Simulation summary

| crystal | space group | case | functional | remark | result |
|---|---|---|---|---|---|
| dissociation of gaseous AgI into Ag and I atoms | - | - | PBE0-D3(BJ)//ωB97X-D3(BJ) | not checked against measurements; includes a large, rough spin-orbit shift | bond dissociation energy at 0 K 2.39 eV |
| amorphous HfO2 with 6.7 OH per nm² | - | reaction O-H* + Hf(NMe2)4 → O-Hf(NMe2)3* + HNMe2 (Hf(NMe2)4 = tetrakis(dimethylamido)hafnium) at a full inhibitor layer of (diethylamino)trimethylsilane (bound by SiMe3(NEt2) + H* → SiC3H9* + C4H11N; 2.5 per nm²), 1.19 nm² cell | ωB97M-V//r2SCAN+rVV10 | not checked against measurements; a surface atom is drawn up, over an unknown barrier; one patch of a glass that a learned potential made | reaction energy (from the separated reactants to the adsorbed products) -0.70 eV; reaction energy (from the separated reactants to the separated products) -0.15 eV |
| gas-phase reaction Sn(nPr)4 → Sn(nPr)3 + nPr | - | - | a collision-limit estimate on ωB97M-V//PBE0-D3(BJ) | not checked against measurements | log10 of an upper bound on the high-pressure rate constant in s⁻¹ (200 °C) -9.3; log10 of an upper bound on the high-pressure rate constant in s⁻¹ (300 °C) -3.8; log10 of an upper bound on the high-pressure rate constant in s⁻¹ (400 °C) 0.0 |
| CH3/Si(111) at 1 ML coverage (one CH3 on every topmost Si) | - | etch step (*Si)3Si(CH3) + HF(g) + H2O(g) → (*Si)2SiF(CH3) + *SiH + H2O(g) (HF breaking the Si-Si back bond, with H2O as the proton's relay), cell area 1.15 nm² | transition-state theory on r2SCAN+rVV10 | this method missed its lab check on barriers | log10 of the rate constant of crossing the barrier in s⁻¹ (from the adsorbed state, 25 °C) -38.9; log10 of the rate constant of crossing the barrier in s⁻¹ (from the adsorbed state, 250 °C) -18.2; log10 of the rate constant of crossing the barrier in s⁻¹ (from the adsorbed state, 600 °C) -7.2 |
| amorphous Ga2O3 (a-Ga2O3) | - | O atom (bonded to 3 Ga; 2.73 Å from the defect) at interstitial H (charge -1; as a hydroxyl; nearest metals Ga at 2.4 Å, Ga at 2.7 Å, Ga at 3.6 Å, Ga at 3.7 Å and Ga at 3.7 Å) | HSE06 on r2SCAN geometries | such values missed their lab check; a learned potential made the glass; metals trap two of the electrons, and in HSE06 such forms are almost never as stable as charge +1 | quadrupole coupling C_Q of ¹⁷O 5.96 MHz |
| an O vacancy in amorphous In-Ga-Zn oxide (In:Ga:Zn = 1:3:2) | - | 168-atom sample no. 8, Fermi level at the conduction band minimum, against ½O2 | DD-PBE0 | a learned potential made the glass; not checked against measurements | lowest formation energy plus long-range migration barrier (charge +2) 5.38 eV |
| reaction Ni(Cp)* → Ni(cyclo[CCHCHCHCH])* + H* on Al/Ni-terminated NiAl(110) precovered with 3.2 I per nm² | - | supercell area of 0.94 nm² | harmonic transition-state theory on optB88-vdW//rev-vdW-DF2 | the same calculation in rev-vdW-DF2 missed its lab check on clean surfaces' barriers; the barrier may be too high, as the path starts above the reactants' lowest state | log10 of the forward rate constant in s⁻¹ (200 °C) -8.4; log10 of the forward rate constant in s⁻¹ (300 °C) -4.7; log10 of the forward rate constant in s⁻¹ (400 °C) -2.1; log10 of the backward rate constant in s⁻¹ (300 °C, per site at unit coverages) 4.2 |
| AlN (wurtzite), In content 33.3% of cation sites | - | film orientation (0001), 0% biaxial strain, Al32In16N48 simulation cell, one quasi-random structure | DFT-LDA | the same calculation in r2SCAN+rVV10 missed its lab check | electromechanical coupling kt² 5.5 % |
| magnesium incorporated at one Al lattice site 5.3 Å beneath the Al3Ta(110) surface (Al-terminated) | - | - | BEEF-vdW on rescaled rev-vdW-DF2 geometries | the same calculation in rev-vdW-DF2 missed its lab check on pure metals | substitution energy (Mg taken from solid Mg, Al returned to solid Al) 1.00 eV |
| dissociative ionization of gaseous InI by electron impact to give In + I⁺ + 2 e⁻ | - | - | r2SCAN-D4//ωB97X-D3(BJ) | not checked against measurements | thermochemical threshold energy at 0 K 13.65 eV |
| reaction MoCp(CO)2(NO)* → Mo(CO)2(NO)* + (Cp)* on Mo(321) precovered with 1.8 (Cp) per nm² | - | supercell area of 1.67 nm² | rev-vdW-DF2 | this method missed its lab check on clean surfaces' barriers; the barrier may be far too high, as the path may not begin at the reactant's lowest pose; the clean surface's value is doubtful | energy of the transition state less that on the clean surface, both relative to the gas 0.88 eV |
| SiN/Rh(211) | - | - | r2SCAN+rVV10//rev-vdW-DF2 | the same calculation in rev-vdW-DF2 missed its lab check; the slab's lower magnetic state isn't used | formation energy (against NH3(g), SiH4(g) and H2(g)) -1.75 eV |
| MoPt2 | Immm | - | LAK | not checked against measurements; the lattice has imaginary phonons at 295 K in one or more functionals | ballistic conductance per area (across the (001) plane) 0.604 ×10¹⁵ S/m²; ballistic conductance per area (across the (100) plane) 1.23 ×10¹⁵ S/m²; ballistic conductance per area (across the (010) plane) 0.752 ×10¹⁵ S/m²; ballistic conductance per area (across the (110) plane) 1.09 ×10¹⁵ S/m²; ballistic conductance per area (across the (101) plane) 1.19 ×10¹⁵ S/m²; ballistic conductance per area (across the (011) plane) 0.722 ×10¹⁵ S/m² |
| amorphous SiO2 capped with amorphous HfO2 | - | Si atom (bonded to 4 O at 1.57 to 1.65 Å; 3.3 Å from the defect's centre; 0.8 Å into the amorphous SiO2 from the interface) at interstitial H (charge -1; 0.5 Å into the amorphous SiO2 from the interface) in a stack | r2SCAN ΔSCF on HSE06 geometries | atoms' shifts narrowly missed their lab check; one small model of the interface; includes a wider rearrangement of the stack; the frozen core made Si's shifts 12% too large in test molecules | core-level Si 2p binding-energy shift (relative to the same atom without the defect) 0.25 eV |
| AlCl3 on GaN(0001) with 0.75 F per top Ga atom | - | coverage 0.95 × 10¹⁴ cm⁻², molecular state | rev-vdW-DF2//r2SCAN+rVV10 | not checked against measurements; partly dissociated, with a bond stretched by over 18%; the slab has an unscreened polarization field; at best metastable, as a reacted form is lower in r2SCAN+rVV10; a bond of the surface opens | adsorption energy (against half a free Al2Cl6 molecule) -2.48 eV |
| cobalt aluminide | Pm-3m, No. 221 | free-standing 1.2 nm thick (110) film, 6-atomic-layer slab, ordered F adsorption on the top side at a coverage of 8.9 × 10¹⁴ atoms/cm² | DFT (PBEsol) | - | density of states at the Fermi level (per atom of the conductor) 0.475 states/(eV atom) |
| amorphous SiO2 with 4.1 OH per nm² | - | reaction OH* + Hthd → thd* + H2O (Hthd = 2,2,6,6-tetramethyl-3,5-heptanedione (enol)), 1.45 nm² cell | r2SCAN+rVV10 | this method missed its lab check on barriers; one patch of a glass that a learned potential made; the slab has a lower form | activation barrier (from the adsorbed state) 1.20 eV; transition-state energy (relative to the separated reactants) -0.06 eV |
| monoclinic ZrO2 | P21/c | interstitial H next to interstitial H, charge 0 | DFT (r2SCAN) | - | Bader charge of Zr (one atom 4.3 Å from the defect's centre) 2.66 e; Bader charge of O (one atom 4.7 Å from the defect's centre) -1.35 e; Bader charge of O (one atom 4.8 Å from the defect's centre) -1.35 e |
| first transition state for Si-N bond cleavage by HF with H3O⁺ in the SiCN cluster model Si(NH2)3-NHSi(CH3)3 in water | - | 3 further explicit waters, etchant at 1 mol/L, its parts already together, associative path; at this point: Si-F forms | B3LYP-D4/C-PCM | - | Si-N distance (bond to the leaving group) 1.706 Å; magnitude of the imaginary frequency 150 cm-1; Si-F distance (forming bond) 2.342 Å; angle between the forming bond and the bond to the leaving group 173 degrees |
| amorphous In2O3 (a-In2O3) | - | In atom (bonded to 6 O; 2.95 Å from the defect) at interstitial H (charge +1; as a hydroxyl; nearest metals In at 2.5 Å, In at 2.6 Å, In at 2.9 Å, In at 3.1 Å and In at 3.3 Å) | DFT (r2SCAN) | not checked against measurements; a learned potential made the glass; the structure isn't a minimum in HSE06; without the cell's charged background, about 0.2 eV higher per unit of positive charge; with the core hole its sign may differ | initial-state In 1s binding-energy shift (relative to its element's mean in the defect-free film) 0.15 eV; initial-state In 1s binding-energy shift (relative to the same atom without the defect) 0.09 eV |
| the gas-phase reaction Al2(CH3)6 → 2 Al(CH3)3 | - | - | RPBE//PBE0-D3(BJ) | not checked against measurements | dissociation enthalpy at 298 K 35.1 kJ/mol |
| tungsten disilicide | - | step along [1-10] on the (110) surface, C11b structure, unreconstructed, one layer high, from the vicinal (2 2 -1) surface with terraces 15.6 Å wide, lowest-energy edge termination in PBEsol at midway chemical potentials, whose least coordinated atom is Si with 5 neighbours, with 1 more Si atom per period than the crystal and its terraces would have | DFT (PBEsol) | - | lowering of the step energy by relaxation (per period) 64 meV; number of missing neighbours per period (within 3.13 Å, beyond the terraces') 4; step period 4.53 Å; step height 2.27 Å |
| Ru5Si3 | Pbam, No. 55 | - | rev-vdW-DF2 | - | volume 13 Å³ per atom |
| SiCl2 adsorbed on bare Ru(0001) | - | coverage 0.99 per nm², intact | rev-vdW-DF2 | at best metastable, as a reacted form is lower in r2SCAN+rVV10 | shortest bond from adsorbate Si to surface Ru 2.35 Å |